Simulation summary

crystal  space group  system  expt.  functional  remark  result
AlPN2  P-4m2  -  -  DFT (PBE)  -  mean density of states in a window of roughly ±0.2 eV centred on E$_F$ 0.189 states/eV per atom
NbZrN$_2$  P4/nmm, tetragonal  -  -  DFT (PBE)  -  mean density of states in a window of roughly ±0.2 eV centred on E$_F$ 0.372 states/eV per atom
ScAuGe  P6$_3$mc, hexagonal  -1.5% (0001) biaxial strain  -  AM05  doubtful  mean density of states in a window of roughly ±0.2 eV centred on E$_F$ 0.186 states/eV per atom
Cu3Au-type Pt$_3$Sn  -  -  -  DFT (PBEsol)  -  mean density of states in a window of roughly ±0.2 eV centred on E$_F$ 0.306 states/eV per atom; average Fermi velocity 3.081 10⁵ m/s; VRH shear modulus G 69.27 GPa; isotropic Young's modulus in the Voigt–Reuss–Hill (VRH) scheme 188.9 GPa; c$_{11}$ 306.9 GPa; c$_{12}$ 193.3 GPa
RuWMo2  Fm-3m  on the lattice of NbWMo2  -  WC  -  mean density of states in a window of roughly ±0.2 eV centred on E$_F$ 1.327 states/eV per atom; average Fermi velocity 3.477 10⁵ m/s
CdSnS$_2$  P-6m2, hexagonal  -  -  WC  -  mean density of states in a window of roughly ±0.2 eV centred on E$_F$ 0.115 states/eV per atom
Ag  Fm-3m  -  plasma energy 9.01 eV  r2SCAN meta-GGA  -  mean density of states in a window of roughly ±0.2 eV centred on E$_F$ 0.258 states/eV per atom; average Fermi velocity 14.71 10⁵ m/s; ħω_p (directional average) 9.344 eV; ρ × λ (directional average) 8.493 10⁻¹⁶ Ω m²
MoPdSi$_2$  P4/mmm, tetragonal  -  -  r2SCAN+SOC  -  mean density of states in a window of roughly ±0.2 eV centred on E$_F$ 0.506 states/eV per atom; average Fermi velocity 3.994 10⁵ m/s; VRH shear modulus G 24.57 GPa; isotropic Young's modulus in the Voigt–Reuss–Hill (VRH) scheme 70.64 GPa; c$_{11}$ 248.3 GPa; c$_{12}$ 192.3 GPa
ordered Cd$_{0.5}$Zn$_{0.5}$  Fd-3m, cubic  -  -  DFT (PBEsol)  -  mean density of states in a window of roughly ±0.2 eV centred on E$_F$ 0.359 states/eV per atom; average Fermi velocity 15.31 10⁵ m/s; ħω_p (directional average) 11.03 eV; ρ × λ (directional average) 6.278 10⁻¹⁶ Ω m²
LiPd$_2$Sn  Fm-3m, cubic  -  -  WC  -  mean density of states in a window of roughly ±0.2 eV centred on E$_F$ 0.397 states/eV per atom; average Fermi velocity 8.656 10⁵ m/s
L1₁-ordered PtCu  -  -  -  DFT-LDA  -  mean density of states in a window of roughly ±0.2 eV centred on E$_F$ 0.405 states/eV per atom; average Fermi velocity 7.620 10⁵ m/s; ħω_p (directional average) 7.198 eV; basal-plane Drude plasma energy ħω_p 8.079 eV; c-axis unscreened plasma energy 4.986 eV; ρ × λ (directional average) 7.943 10⁻¹⁶ Ω m²
LiZnGe  P63mc  -  -  DFT (PBEsol)  -  mean density of states in a window of roughly ±0.2 eV centred on E$_F$ 0.307 states/eV per atom; ħω_p (directional average) 6.754 eV; basal-plane Drude plasma energy ħω_p 5.132 eV; c-axis unscreened plasma energy 9.174 eV; ρ × λ (directional average) 11.03 10⁻¹⁶ Ω m²; resistivity–mean free path product in the basal plane 17.46 10⁻¹⁶ Ω m²
purple plague (AuAl$_2$)  -  10 GPa  -  LDA (VWN)  -  mean density of states in a window of roughly ±0.2 eV centred on E$_F$ 0.294 states/eV per atom; average Fermi velocity 10.93 10⁵ m/s
hcp Cd  -  +0.8% uniaxial strain parallel to [0001]  -  r2SCAN meta-GGA  -  mean density of states in a window of roughly ±0.2 eV centred on E$_F$ 0.205 states/eV per atom; average Fermi velocity 15.05 10⁵ m/s
TaTiC$_2$  P-4m2, tetragonal  in the unit cell of TaSiC$_2$  -  r2SCAN meta-GGA  -  mean density of states in a window of roughly ±0.2 eV centred on E$_F$ 0.309 states/eV per atom; average Fermi velocity 6.043 10⁵ m/s
AgAl$_5$  P2/m, monoclinic  -  -  DFT (PBE)  -  mean density of states in a window of roughly ±0.2 eV centred on E$_F$ 0.358 states/eV per atom